formula & space group & functional & remark & formation energy from the elements [eV atom⁻¹] & experimental value \\
\hline
ScInAl₂O₆ & No. 146 & LDA & doubtful: it includes the strain energy of another functional's geometry & -3.10 & - \\
ordered Sn₀.₂Si₀.₁Ge₀.₇ & No. 8 & LDA & doubtful: it includes the strain energy of another functional's geometry & 0.06 & - \\
ordered In₀.₅Ga₀.₅S₀.₂₅Se₀.₇₅ & No. 156 & SevenNet-l3i5+D3(BJ) (machine-learned potential) & - & -0.51 & - \\
PbSeO3 & P21/m & rev-vdW-DF2 & - & -1.17 & formation enthalpy -537.6 kJ/mol, or -1.114 eV/atom (monoclinic, 298 K) \\